Computed values

(Ca, Zr)-codoped w-AlN with Ca on 16.7% and Zr on 16.7% of cation sites, (0001) thin film under -2% biaxial strain, one quasirandom Al32Ca8Zr8N48 supercell by DFT-LDA (remark: not checked against measurements) -> static dielectric constant perpendicular to c at fixed strain 10.69, static dielectric tensor component ε_33 at fixed strain 12.77
wurtzite GaN with Li on 12.5% of the cation sites and Zr on 25% of the cation sites, stress-free, one quasi-random Ga30Zr12Li6N48 cell by DFT-LDA (remark: not checked against measurements) -> static dielectric constant perpendicular to c at fixed strain 11.83, static dielectric tensor component ε_33 at fixed strain 20.42
(Zn, Zr)-codoped w-GaN with Zn on 12.5% and Zr on 12.5% of cation sites, σ = 0, single SQS configuration, Ga36Zn6Zr6N48 by DFT-LDA (remark: not checked against measurements) -> static dielectric constant perpendicular to c at fixed strain 11.13, static dielectric tensor component ε_33 at fixed strain 15.18
(Ca, Hf)-codoped w-AlN with Ca on 8.33% and Hf on 8.33% of cation sites, (0001) thin film under -3% biaxial strain, one quasirandom Al40Ca4Hf4N48 supercell by DFT (PBEsol) (remark: not checked against measurements) -> static dielectric constant perpendicular to c at fixed strain 9.01, static dielectric tensor component ε_33 at fixed strain 10.98
wurtzite Al0.83Sc0.17N alloyed with La at 16.7% of the cation sites, σ = 0, single SQS configuration, Al32Sc8La8N48 by r²SCAN+rVV10 -> static dielectric constant perpendicular to c at fixed strain 12.46, static dielectric tensor component ε_33 at fixed strain 14.96
(Ca, Nb)-codoped w-GaN with Ca on 4.17% and Nb on 2.08% of cation sites, σ = 0, single SQS configuration, Ga45Ca2NbN48 by DFT (PBEsol) (remark: not checked against measurements) -> static dielectric constant perpendicular to c at fixed strain 10.65, static dielectric tensor component ε_33 at fixed strain 11.96
wurtzite GaN alloyed with Sc at 8.33% of the cation sites, (0001) thin film under -3% biaxial strain, one quasirandom Ga44Sc4N48 supercell by DFT (PBEsol) (remark: not checked against measurements) -> static dielectric constant perpendicular to c at fixed strain 9.78, static dielectric tensor component ε_33 at fixed strain 11.15
(Mg, Ta)-codoped w-AlN with Mg on 25% and Ta on 12.5% of cation sites, (0001) thin film under -3% biaxial strain, one quasirandom Al30Mg12Ta6N48 supercell by DFT (r2SCAN) (remark: not checked against measurements) -> static dielectric constant perpendicular to c at fixed strain 8.61, static dielectric tensor component ε_33 at fixed strain 10.31
(Ca, Ti)-codoped w-AlN with Ca on 16.7% and Ti on 16.7% of cation sites, (0001) thin film under +1% biaxial strain, one quasirandom Al32Ca8Ti8N48 supercell by r²SCAN+rVV10 (remark: not checked against measurements) -> static dielectric constant perpendicular to c at fixed strain 10.35, static dielectric tensor component ε_33 at fixed strain 12.86
wurtzite AlN with Be on 12.5% of the cation sites and Hf on 12.5% of the cation sites, stress-free, one quasi-random Al36Be6Hf6N48 cell by DFT-LDA (remark: linear only in small fields) -> static dielectric constant perpendicular to c at fixed strain 9.60, static dielectric tensor component ε_33 at fixed strain 14.29
GaN (wurtzite, compensated vacancies, cation sites 2.08% vacant, N sites 2.08% vacant), relaxed lattice, Ga47N47 simulation cell by r²SCAN+rVV10 -> static dielectric constant perpendicular to c at fixed strain 9.83, static dielectric tensor component ε_33 at fixed strain 10.95
Sc-substituted wurtzite GaN (50% of all cation sites) with substitution limited to every second c-plane cation layer, relaxed lattice, Ga24Sc24N48 simulation cell by hybrid DFT (HSE06) (remark: not checked against measurements) -> static dielectric constant perpendicular to c at fixed strain 11.23, static dielectric tensor component ε_33 at fixed strain 12.80
wurtzite GaN with Sc on 25% of the cation sites, (0001) film at +3% biaxial strain, one quasi-random Ga36Sc12N48 cell by DFT-LDA (remark: not checked against measurements) -> static dielectric constant perpendicular to c at fixed strain 11.49, static dielectric tensor component ε_33 at fixed strain 14.98
wurtzite AlN with Y on 16.7% of the cation sites, stress-free, one quasi-random Al40Y8N48 cell by hybrid DFT (HSE06) -> static dielectric constant perpendicular to c at fixed strain 9.01, static dielectric tensor component ε_33 at fixed strain 11.34
wurtzite GaN alloyed with Er at 16.7% of the cation sites, σ = 0, single SQS configuration, Ga40Er8N48 by DFT-LDA (remark: not checked against measurements) -> static dielectric constant perpendicular to c at fixed strain 10.55, static dielectric tensor component ε_33 at fixed strain 12.34
wurtzite-type Al0.67Sc0.33N substituted with zinc on 12.5% of the cation sites and compensating nitrogen vacancies on 4.17% of the nitrogen sites, σ = 0, single SQS configuration, Al26Sc16Zn6N46 by r²SCAN+rVV10 -> static dielectric constant perpendicular to c at fixed strain 10.06, static dielectric tensor component ε_33 at fixed strain 14.68